First-principles data

| Crystal | Space group | Case | Functional | Remark | Result |
|---|---|---|---|---|---|
| Er-doped antipolar orthorhombic Pbca HfO2 with 6.25% Er on the cation sites and 1.56% charge-compensating O vacancies on the O sites | - | σ = 0, single SQS configuration, Hf30Er2O63 | r2SCAN+rVV10 | not checked against measurements | shortest cell edge in the pseudocubic setting 5.021 Å; intermediate pseudocubic lattice constant 5.066 Å; largest pseudocubic lattice parameter 5.233 Å |
| regular silicon-silicon bond with extra fluorine close to the interface between SiO2 and Si(001) (model 3) | - | 1.6 Å from interface 1 on the Si side | DFT (r2SCAN) | one site in one model; one charge is only metastable; the passivant doesn't stay bonded at the defect; the defect moves or rebonds away from this site; the same calculation in HSE06 missed its lab check | Et − Ev (+1/0), Si -0.07 eV; Et − Ev (0/-1), Si 0.81 eV |
| Langmuir–Hinshelwood reaction between Mo(NH)F3* and H* giving Mo(NH)F2* and HF* on Mo/N-terminated beta-Mo2N(001) | - | - | RPBE//rev-vdW-DF2 | - | activation energy relative to the separately adsorbed reactants 2.26 eV |
| extra Al atom in amorphous sp²-bonded BN | - | EF = E_CBM − Eg/2 | r2SCAN+rVV10 on r2SCAN geometries | not checked against measurements; the glass is a bond-switching model | charge state with the lowest formation energy 1 e |
| polar orthorhombic (Pca21) HfO2 with In on 12.5% of the cation sites and Nb on 12.5% of the cation sites | - | zero stress, one Hf24In4Nb4O64 SQS supercell, coherent switching path through the t-phase | r2SCAN+rVV10 | this method missed its lab check; the tetragonal structure is no minimum here, so the path may pass by others; real films switch at far lower fields | ideal coercive field from the steepest point of the switching energy profile, forward 13.3 MV/cm; Ec (intrinsic, max. path slope, backward) 14.0 MV/cm |
| hydrolysis of the Si-H bond of Si(GeH3)2(SiH3)-H (SiGe cluster model) in water | - | extra explicit H2O: 3, medium: pure water, mechanism: associative | r2SCAN-D4/SMD//B3LYP-D4 | this method missed its lab check | Gibbs free energy of activation ΔG‡ at 25 °C for the greatest climb from the reactants or any previously reached minimum 118.5 kJ mol⁻¹; log10 k (Eyring, per bond, k in s⁻¹, 25 °C, pure water) -8.0 |
| carbon (C) | No. 227 | Ag diffusing interstitially, path: the lowest for long-range travel, charge 0 | DFT-PBEsol | a change of spin could lower the barrier; a rival form or path lies close; the same calculation in r2SCAN missed its lab check | migration volume (positive if pressure raises the barrier) 0.4 Å3; dE_m/dε for in-plane biaxial strain, (001) plane (ε > 0 in tension, min. over orientations) -109 meV/%; rate of change of the diffusion barrier with equibiaxial tensile strain in the (001) plane, highest value over orientations 156 meV/%; smallest signed change in migration barrier per unit tensile strain over all orientations, uniaxial stress along [110] -123 meV/%; largest (most positive) strain coefficient of the migration energy among orientations, under uniaxial tension along [110] 277 meV/% |
| amorphous HfO2 on amorphous In3GaZn2O8 | - | In atom (bonded to 4 O at 2.06 to 2.20 Å and 1 N at 2.20 Å; bonded to the added N; 3.1 Å into the amorphous In3GaZn2O8 from the interface) at N on O's site with added H (charge 0; 2.4 Å into the amorphous In3GaZn2O8 from the interface) in a stack | HSE06 ΔSCF | atoms' shifts narrowly missed their lab check; one small model of the interface; a lower structure may be missing | In 3d BE shift (reference: mean peak position inside the amorphous In3GaZn2O8, defect absent) -0.41 eV |
| monoclinic hafnium(IV) oxide | No. 14 | N_{O} defect, 4e Wyckoff site with mixed coordination by hafnium (3) and oxygen (1), ⟨d⟩ = 2.19 Å over all neighbours | G0W0@r2SCAN + r2SCAN relaxation energies | the host's gap may be too narrow; not converged with the cell's size; not checked against measurements | trap level Et − Ev (2+/0) 1.73 eV; trap level Et − Ev (0/−) 2.22 eV |
| amorphous oxide with a metal composition of In:Ga:Zn = 5:1:6 | - | O atom (bonded to 1 In and 3 Zn; 3.09 Å from the defect) at an O vacancy (charge +2; the missing O was bonded to 1 In and 3 Zn; nearest metals Zn at 1.8 Å, Zn at 2.4 Å, Zn at 2.5 Å, Zn at 2.9 Å and In at 3.2 Å) | DFT (r2SCAN) | not checked against measurements; a learned potential made the glass; without the cell's charged background, about 0.2 eV higher per unit of positive charge; with the core hole its sign may differ | O 1s XPS binding energy shift (initial-state approximation) referenced to the mean of all O sites in the defect-free film 0.37 eV; O 1s binding energy shift in the initial-state approximation, relative to the same atom without the defect -0.06 eV |
| amorphous Al2O3 with 7.2 OH per nm² | - | F atom (bonded to Si, and to Al of the surface) of intact adsorbed SiMe3F, coverage 0.90 per nm² | HSE06 ΔSCF on r2SCAN+rVV10 geometries | its lab check passed, but had no case like this; one small patch, and a learned potential made the glass; the surface is metastable, as it has a lower form | F 1s XPS peak position on a binding-energy scale zeroed at the adsorbate-free surface's vacuum level and calibrated with one measured line 692.60 eV |
| bare TiN(100) surface | - | surface Ti atom (bonded to 5 N, and to Si of the adsorbate; level with the adsorbate-free surface's top heavy atom) beside the adsorbed product of the step SiMe2(NMe2)2 → SiMe2(NMe2)* + NMe2*, adsorbate coverage of 0.86 per nm² | r2SCAN ΔSCF on r2SCAN+rVV10 geometries | its lab check passed, but had no case like this; its calibration, in a metal, may not carry over; the product may have lower forms | Fermi-referenced Ti 2p3/2 XPS binding energy calibrated to a single measured peak 454.78 eV |